Calculated properties

Calculations on SrAg₂SiO₃Se in P1 with DFT-HSE06 (remark: doubtful) yield an electron effective mass of 0.27 electron masses.

Calculations on delafossite cuprous aluminate in R3̄m (+2% strain applied along the [0001] axis) with LAK yield an electron effective mass of 0.68 electron masses.

With DFT-r2SCAN, we obtain for delta-vanadium oxyphosphate (+1% strain applied along the [001] axis) an electron effective mass of 2.97 electron masses.

Calculations on ilmenite-type ZnGeO3 in R-3 with DFT-HSE06 yield an electron effective mass of 0.27 electron masses.

With DFT-r2SCAN, we obtain for Föppl-structure lithium peroxide (biaxial ε∥ = -3%, (101̄0) plane) an electron effective mass of 0.98 electron masses.

Calculations on K₂MnCl₄Br₂ in I4/mmm with DFT-r2SCAN yield an electron effective mass of 0.65 electron masses.

Calculations on Na₂Li₂CaBi₂ in R3̄m with DFT-r2SCAN yield an electron effective mass of 0.09 electron masses.

With DFT-PBEsol, we obtain for ordered Ba₀.₅Sr₀.₅S₀.₅Te₀.₅ in R3m an electron effective mass of 0.38 electron masses.

Calculations on Be₃Zn₃SeTe₅ in P3m1 with DFT-HSE06 yield an electron effective mass of 0.22 electron masses.

With DFT-HSE06, we obtain for Mg₃Ga₂O₆ in R3m an electron effective mass of 0.31 electron masses.

Calculations on InAl₂As₂Sb in Cm with DFT-PBEsol yield an electron effective mass of 0.06 electron masses.

Calculations on rhombohedral BFO with DFT-PBEsol (remark: doubtful) yield an electron effective mass of 4.48 electron masses.

With HSE06+D3(BJ), we obtain for C₉H₈BrNS in P1̄ (remark: doubtful) an electron effective mass of 3.47 electron masses.

Calculations on ordered PbS₀.₂₅Se₀.₅Te₀.₂₅ in C2/m (biaxial ε∥ = +1.5%, (001) plane) with rev-vdW-DF2 (remark: doubtful) yield an electron effective mass of 0.13 electron masses.

With DFT-r2SCAN, we obtain for Mg₃CdZn₃O₇ in R3m (biaxial ε∥ = -1.2%, (0001) plane) an electron effective mass of 0.33 electron masses.

Calculations on Cs₂N₃Br in P4/mbm with DFT-HSE06 (remark: doubtful) yield an electron effective mass of 0.68 electron masses.

With DFT-r2SCAN, we obtain for RbTaP₂O₈ in C2/m (+0.5% strain applied along the [001] axis) (remark: doubtful) an electron effective mass of 1.33 electron masses.

With DFT-HSE06, we obtain for BaSrHf2O6 in R3m an electron effective mass of 0.47 electron masses.

With DFT-PBEsol, we obtain for CaGaAsO in P63mc (+1.5% shear strain between [0001] and [1-100]) (remark: doubtful) an electron effective mass of 0.13 electron masses.

With DFT-PBEsol, we obtain for BaSr4O5 in C2/m (remark: doubtful) an electron effective mass of 0.51 electron masses.

With mBJ, we obtain for ordered AlP₀.₂₅As₀.₂₅Sb₀.₅ in Cm ([001] axis strained by +3%, remaining dimensions unchanged) (remark: doubtful) an electron effective mass of 0.38 electron masses.

Calculations on Cs₂LiCoC₆N₆ in Fm3̄m with DFT-PBEsol (remark: doubtful) yield an electron effective mass of 5.47 electron masses.

Experimentally, Nb2O5 (α) has an electron mass of 4 m_e (oxygen-deficient, n-type, Seebeck effect). Calculations on B-Nb2O5 in C2/c with GLLB-SC yield an electron effective mass of 1.55 electron masses.

With DFT-r2SCAN, we obtain for In2AlBN4 in Pm an electron effective mass of 0.21 electron masses.

Calculations on Ca₅N₂SeS in Cm with GLLB-SC yield an electron effective mass of 0.37 electron masses.

With DFT-r2SCAN, we obtain for ordered YCuSe₀.₇₅S₀.₂₅Te in Pm an electron effective mass of 0.67 electron masses.

With DFT (LDA), we obtain for trifluorophosphine in P6₃ (at p = 4 GPa) an electron effective mass of 1.64 electron masses.

With HSE12s, we obtain for CaNiBr₆ in R3̄ (remark: doubtful) an electron effective mass of 2.31 electron masses.

Calculations on strontium metaniobate in P3̄1m with mBJ (remark: doubtful) yield an electron effective mass of 5.01 electron masses.

With DFT-HSE06, we obtain for ZrMoWO₈ in Cm (+1.5% strain applied along the [010] axis) an electron effective mass of 0.85 electron masses.

Calculations on Ac₂SeTeF₂ in P3̄m1 with DFT-r2SCAN yield an electron effective mass of 0.35 electron masses.

With GLLB-SC, we obtain for RbHg₂ScTe₄ in I222 an electron effective mass of 0.57 electron masses.